Computed values

the transition state for diffusion of N into the Ru(10-10) surface (the most weakly bound atom of an adsorbed layer of 10.1 N atoms/nm² (7 per cell), with the others left on the surface, between its most stable site up to 2.15 Å deep and that 2.15 to 4.3 Å deep) was studied in rev-vdW-DF2 (remark: the saddle leads to a state with another adatom moved), where its perpendicular height of nitrogen measured from the outermost atoms of the clean surface equals -2.27 angstrom, its distance from the nitrogen atom to its nearest ruthenium neighbor equals 1.83 angstrom, its r(N···N) to the closest other N in the layer equals 4.10 angstrom and its atoms-in-molecules (AIM) charge of nitrogen equals -0.93 e.